{"compound": "Cu2S4SiZn", "space_group": "#62", "method": "r2SCAN+rVV10", "magnetic moment [μB per atom]": 0.00}
{"compound": "KZrRh5As2", "space_group": "P4/mmm", "method": "DFT (PBE)", "magnetic moment [μB per atom]": 0.00}
{"compound": "IrMoSi", "space_group": "#62", "method": "DFT (r2SCAN)", "magnetic moment [μB per atom]": 0.00}
{"compound": "BaAs4O6Te", "space_group": "P6/mmm", "method": "vdW-DF3-opt2", "magnetic moment [μB per atom]": 0.00}